Formula & Symmetry & Case & Theory & Remark & Result & measured \\
\hline
Cs4V2S5 & Cm & -1.6% biaxial strain in the (010) plane & DFT-PBEsol & - & longest distance from V to its first shell of neighbours 2.172 Å; strain normal to the (010) plane 1.020 % & - \\
In2VPO8 & Amm2 & +1.2% biaxial strain in the (001) plane & DFT-r2SCAN & - & volume 13 Å³ per atom & - \\
monoclinic ordered NiGe$_{0.25}$Si$_{0.75}$ & Pm & on the lattice of Pt4GeSi3 & DFT-PBEsol & - & mean distance to the nearest neighbour 2.394 Å; mean distance from the Ni site to its 10 nearest neighbours 2.685 Å & - \\
monoclinic HfMoSi$_8$Ti$_2$ & Pm & - & SCAN & - & density of states within about 0.4 eV of the Fermi level 0.400 states/eV per atom & - \\
hexagonal GaPbTi$_6$ & P$\bar{6}$m2 & at 2 GPa & DFT-PBE & - & change in volume -1.705 % & - \\
ordered AlSe$_{0.5}$S$_{0.5}$ & - & 2D slab, +2% biaxial strain in its plane & MACE-MPA-0 (machine-learned potential) & - & lowest optical phonon at the zone centre (negative if imaginary) 71.00 cm⁻¹ & - \\
monteponite (CdO) & - & - & r²SCAN+D3(BJ) & - & formation energy -1.3 eV per atom & formation enthalpy -258.2 kJ/mol (fcc, 298 K) \\
orthorhombic CdMg$_2$O$_4$Zn & Amm2 & - & DFT-r2SCAN & - & calculated smallest direct gap 1.981 eV & - \\
orthorhombic Ga$_2$In$_2$SeTe$_3$ & Fmm2 & - & DFT-PBE & - & lattice constant a 6.714 Å; lattice constant b 11.96 Å; lattice constant c 12.08 Å; density 5.689 g/cm³; mean distance to the nearest neighbour 2.770 Å & - \\
InSbTe$_3$ & - & 2D slab & DFT-PBEsol & without LO-TO splitting & highest zone-center phonon 171 cm⁻¹ & - \\
WMoO6 & - & sheet, +1.2% biaxial strain in its plane & DFT-PBE & - & energy relative to the unstrained cell 4.146 meV/atom; mean in-plane stress, positive in tension 3.321 N/m & - \\
trigonal MoSSe & P$\bar{3}$m1 & +3% uniaxial strain along [0001] & GFN1-xTB (tight binding) & doubtful: it relaxed to a cell whose proportions differ from the given one's by over 8% & volume 20 Å³ per atom & - \\